monoclinic potassium hexafluorozirconate (K2ZrF6) (space group C2/c, no. 15) by r2SCAN meta-GGA => maximum polar-mode LO frequency ω_LO 565 cm⁻¹
monoclinic strontium pyrovanadate (Sr2V2O7) (space group C2/m, no. 12) by r2SCAN meta-GGA => maximum polar-mode LO frequency ω_LO 965 cm⁻¹
monoclinic Sr2SiSe2S2 (space group P21/m, no. 11) by r²SCAN and r²SCAN+rVV10 => maximum polar-mode LO frequency ω_LO 543 cm⁻¹
Hg2Cd2ZnTe5 (space group I-4m2) by r²SCAN and r²SCAN+rVV10 => maximum polar-mode LO frequency ω_LO 181 cm⁻¹
tetragonal calcium silicon nitride (CaSiN2) (space group I-42d, no. 122) by r2SCAN meta-GGA => maximum polar-mode LO frequency ω_LO 1020 cm⁻¹
monoclinic FeRb2I4 (space group P21, no. 4) by r²SCAN+U+rVV10 and HSE06 => maximum polar-mode LO frequency ω_LO 220 cm⁻¹
Cs4Mg3H10 (space group Cmce) by r2SCAN meta-GGA => maximum polar-mode LO frequency ω_LO 1265 cm⁻¹
monoclinic Ba2GeS4 (space group P21/m, no. 11) by r²SCAN and r²SCAN+rVV10 => maximum polar-mode LO frequency ω_LO 426 cm⁻¹
C4H6BCrF5N2 (space group C2/c) by r²SCAN+rVV10 and HSE06 => maximum polar-mode LO frequency ω_LO 3143 cm⁻¹
tetragonal CaSrSb (space group I4/mmm, no. 139) by r²SCAN and r²SCAN+rVV10 => maximum polar-mode LO frequency ω_LO 221 cm⁻¹
orthorhombic LaSi3N5 (space group P212121, no. 19) by r2SCAN meta-GGA => maximum polar-mode LO frequency ω_LO 1218 cm⁻¹
benitoite-type TiBaGe3O9 by r2SCAN meta-GGA => maximum polar-mode LO frequency ω_LO 910 cm⁻¹
LuOI (space group P4/nmm) by r²SCAN and r²SCAN+rVV10 => maximum polar-mode LO frequency ω_LO 567 cm⁻¹
tetragonal vanadium dioxide (VO2) (space group P4/ncc, no. 130) by r²SCAN+U and PBEsol+U => maximum polar-mode LO frequency ω_LO 919 cm⁻¹
hexagonal RhAlO3 (space group P63/mmc, no. 194) by r2SCAN meta-GGA => maximum polar-mode LO frequency ω_LO 785 cm⁻¹
monoclinic WVCa2O6 (space group P21/c, no. 14) by r²SCAN+U and HSE06 => maximum polar-mode LO frequency ω_LO 715 cm⁻¹